First-principles data

crystal	space group	functional	cell volume per atom [Å^3/atom]
orthorhombic Ge2 S1 Se1	Pmc2$_{1}$	r2SCAN+D4	23